Computed values

Compound & Symmetry & Functional & Result \\
\hline
monoclinic ordered Cs1.5Rb0.5CdGe & Pm & hybrid DFT (HSE06) & calculated band gap 0.61 eV \\
orthorhombic Cu2GaAl2 & Pmmn & DFT (r2SCAN) & λ at the reflectance dip 700 nm; reflectance R(λ_dip) 57 % \\
Ca6Sn2ON & Fm-3m & DFT (r2SCAN) & interband contribution to ε_2 at 0.5 eV 4.5; interband contribution to ε_2 at 0.75 eV 2.6; interband contribution to ε_2 at 1 eV 2.2; interband contribution to ε_2 at 1.25 eV 1.9; interband contribution to ε_2 at 1.5 eV 1.7; interband contribution to ε_2 at 2 eV 2.5 \\
Mg4Rh3 & I4/mmm & DFT (r2SCAN) & volume 15.7 Å³ per atom \\
monoclinic Ca2MgPt2Al3 & Cm & DFT (r2SCAN) & E_f -0.86 eV per atom \\
orthorhombic KGd2CuS4 & Cmcm & r2SCAN shifted to the HSE06 gap & calculated blueshift of the absorption onset from the bandgap 0.36 eV; threshold energy for direct absorption of 10 per micrometer 3.26 eV; direct absorption coefficient at 589 nm 0.0063 per μm; ideal PCE at 0.5 μm absorber thickness (direct transitions only) 11.0 % \\
tetragonal HfPd5In4 & P4/mmm & DFT (r2SCAN) & DOS at E_F 0.36 per eV per atom \\
monoclinic TlAgCuBr3 & P21/m & r2SCAN+rVV10 & calculated E_g^dir 2.07 eV; calculated E_g (with SOC) 1.96 eV \\
La8CuGe5 & I-4 & DFT (r2SCAN) & volume 29.2 Å³ per atom \\
rhombohedral CoSnF6 & R-3 & r2SCAN+U & elastic constant C11 51.2 GPa; elastic constant C12 -9.2 GPa; elastic constant C13 25.0 GPa; elastic constant C33 78.5 GPa; elastic constant C44 44.6 GPa; elastic constant C14 -21.0 GPa \\
tetragonal AcMoO4 & I41/a & r2SCAN+U & n(O 2p) per atom summed over filled states 4.7; band center ε_2p − E_VBM of occupied O states -4.29 eV \\
triclinic C14H10N4O4 & P-1 & r2SCAN+rVV10 & hole eff. mass (b direction) 12 m₀ \\
rhombohedral FePd12Cu6 & R-3 & DFT (r2SCAN) & net magnetization 0.24 T; spin polarization ratio at the Fermi level -39 % \\
rhombohedral La4PtAgAu2 & R-3m & DFT (r2SCAN) & elastic shear modulus 12.3 GPa; tensile modulus 34.9 GPa; Poisson's ratio (μ) 0.42; D_calc 9.84 g cm⁻³; bulk modulus under hydrostatic loading 71.1 GPa; universal anisotropy factor A_U 1.6 \\
monoclinic W2As3 & P21/m & DFT (r2SCAN) & unscreened Drude plasma energy 2.33 eV; smallest eigenvalue of the unscreened plasma frequency tensor 1.66 eV; position of the lowest plasmon resonance 21.67 eV; solar absorptance of an opaque sample 51 %; VLT (10 nm film) 26 %; spectral width of the indefinite-permittivity range 0.00 eV \\
tetragonal La2Zn3Al5 & P-4m2 & DFT (r2SCAN) & σ_abs/V for a small spherical nanoparticle in water at λ = 400–700 nm 13 μm²/μm³; σ_abs/V for a small spherical nanoparticle in water at λ = 700–1350 nm 3.7 μm²/μm³ \\